B1 HfC, neutral C monovacancy, 32-atom cell, C-rich growth conditions by PET-MAD-S 1.6 (machine-learned potential) => energy of formation 1.4 eV